Computed values

| compound | symmetry | system | method | result |
|---|---|---|---|---|
| cubic Fe-Co compound FeCo3 | Fm-3m | (331) surface | r²SCAN | specific surface energy 2.62 J m-2 |
| Sb4Cl13F7 | P1 | - | HSE | calculated band gap 3.23 eV |
| cubic zirconium carbide Zr32C31 | Pm-3m | - | r²SCAN | hyperbolic bandwidth 0.00 eV; C* value in CIELAB colour space 6; color coordinate L* 72.2; CIE a* 0.00; b* component in CIE L*a*b* color space 6; smallest principal value of ħω_p 2.23 eV |
| tetragonal calcium mercury cadmium selenide CaHgCd2Se4 | I-42m | - | AMSET without the carriers' screening of phonons (r²SCAN's bands fitted to HSE06's, with spin-orbit coupling) | μn at 600 K from AMSET 59 cm² V⁻¹ s⁻¹; peak n-type thermoelectric power factor S²σ at 600 K from AMSET 2.9 μW/(cm K²); thermoelectric power from AMSET for 10¹⁹ electrons/cm³ at 600 K -183 μV K⁻¹; maximum n-type thermoelectric figure of merit at 600 K for an assumed κL 0.15; electron mobility μe at 600 K along the second-highest-mobility axis (AMSET) 57 cm² V⁻¹ s⁻¹; electron POP scattering rate at 600 K (undoped crystal) 147.1 per ps |
| orthorhombic hafnium niobium boride Hf3Nb2B6 | Cmmm | - | linear response in r²SCAN | λep 0.32 |
| rhombohedral lithium niobium oxide Li2Nb4O11 | R-3c | - | r²SCANh | ΔHf -2.81 eV/atom |
| rhombohedral calcium hafnium oxide Ca2Hf7O16 | R-3 | temperature: 300, mass of: Ca, mass: 87.6 | Boltzmann equation in r²SCAN, with Ca's mass set to 87.6 | κl,avg (300 K, BTE, r2SCAN, mass of one element modified) 4.65 W/m-K; phonon thermal conductivity κph in the highest-κ direction at 300 K, from the Boltzmann equation with r2SCAN and a modified mass for one element 4.69 W/m-K; minimum over directions of the lattice thermal conductivity κl at 300 K from r2SCAN Boltzmann transport with mass substitution on one element 4.63 W/m-K; κL,max/κL,min at 300 K (r²SCAN, BTE, mass of one element modified) 1.01; isotopically pure average lattice thermal conductivity at 300 K (r2SCAN, BTE, one element's mass changed) 4.66 W/m-K; mean phonon Γ/ω at 300 K (r2SCAN BTE, atomic mass of one species altered) 2.86 % |
| wurtz-stannite Li2CdSnS4 | - | - | r²SCAN | ΔHf -1.01 eV/atom |
| Heusler Au2ZrIn | - | - | r²SCAN | B0 138 GPa |
| rocksalt strontium polonide | - | temperature: 300 | Boltzmann equation in r²SCAN | lattice thermal conductivity (κxx + κyy + κzz)/3 at 300 K in r2SCAN 6.29 W/m-K; κ_lat along the lowest-conductivity axis (T = 300 K, BTE, r²SCAN) 6.29 W/m-K; anisotropy factor κ_lat(max)/κ_lat(min) at T = 300 K from the BTE with the r2SCAN meta-GGA 1.00; mean ratio of phonon line width to phonon frequency at 300 K (DFT-BTE, r2SCAN) 1.20 %; relative coherence contribution to the lattice thermal conductivity at 300 K (BTE, r2SCAN) 1.00 % |
| orthorhombic sodium tantalum oxide | Pnma | - | G₀W₀@r²SCAN, with spin-orbit coupling where it matters, averaged at 300 K, over all directions | G0W0 avg. electron mass m* 0.53 m_e |
| MgCrO4 | Cmcm | - | Meep, on r²SCAN+U with the gap of HSE06 | extinction ratio of the wire-grid polariser at a wavelength of 193 nm 29.1 dB; transmission of the wire grid at 193 nm 30 % |
| tetragonal Hf3GeO8 | I-42m | - | strained cells' stresses (r²SCAN) | longitudinal modulus used as AMSET input 301 GPa |
| tetragonal ordered Ga0.5Al0.5Sb | I-42d | - | strained cells' levels (r²SCAN, without spin-orbit coupling) | deformation potential constant E1 for electrons 3.1 eV |
| SmNbB4 | P6/mmm | - | phonons alone in r²SCAN, at 300 K | conduction-electron mean free path at 300 K calculated with r2SCAN plus any correction for spin-orbit interaction 25.9 nm; phonon-limited electrical resistivity at 300 K (r2SCAN, including any spin-orbit correction) 8.35 μΩ cm |
| NaO3 | Imm2 | - | r²SCAN, with HSE06's ε∞ | highest phonon frequency at Γ with the non-analytical term correction 1101 cm-1 |